Simulation summary

PbSnTe$_2$ in No. 166
functional: rev-vdW-DF2
formation energy: -0.3 eV per atom

KLiZrS$_3$ in No. 63
functional: HSE06
formation energy: -1.7 eV per atom